DFT results

Compound	System	Method	Remark	E(+2/+1) − E_V, with E_V of amorphous InGaZnO4 [eV]
interstitial Ga near the a-SiO2/a-InGaZnO4 interface in structure model 2	amorphous SiO2 layer, 2.3 Å away from interface 2, bonded to 4 oxygen atom(s) when the charge is +3 and 1 when it is +1	r²SCAN	one site in one model; a metastable level in HSE06; its depth differs with its charge; the same calculation in HSE06 missed its lab check	1.01